Computed values

We ran mBJ on yttrium gallium garnet (Y3Ga5O12) and found that its calculated excess of the least direct gap over the band gap in mBJ is 0.00 eV. When Hg2InLiTe4 in I-42m, #121 is calculated with mBJ, the calculated excess of the least direct gap over the band gap in mBJ is 0.00 eV.